DFT results

OFR2 run on AsAu2Ca2Sb (space group No. 156) finished: DOS within ~0.4 eV of EF = 0.093 states/eV per atom